Calculated properties

r2SCAN ΔSCF on r2SCAN+rVV10 geometries run on amorphous HfO2 with 6.7 OH per nm², N atom (in C8H25N4Zr; bonded to 2 C and Zr, and to Hf of the surface) of reacted Zr(NMe2)4 (turned into C8H25N4Zr (with H from the slab, on Hf and O)), coverage 0.84 per nm² (remark: its lab check passed, but had no case like this; one small patch, and a learned potential made the glass; other products may be lower) finished: N 1s core-electron binding energy (CEBE) from the adsorbate-free substrate's vacuum level on a scale anchored to one measured line = 402.43 eV